## monoclinic Ni$_4$Co$_7$Fe (Cm, #8), Cu$_{Ni}$ (next to 3 Co, 2 Fe and 7 Ni), site fraction 1/12
DFT-r2SCAN results
mean density of states in a window of roughly ±0.4 eV centred on E$_F$: 0.889 states/eV per atom
spin polarization near the Fermi level: -67.07 %
net spin magnetisation per cell: 55.03 Bohr magnetons
maximum local spin moment: 2.955 Bohr magnetons

## monoclinic NiIr$_4$ (C2/m, #12)
SOGGA results
mean density of states in a window of roughly ±0.4 eV centred on E$_F$: 1.151 states/eV per atom
spin polarization near the Fermi level: -1.74 %
maximum local spin moment: 0.073 Bohr magnetons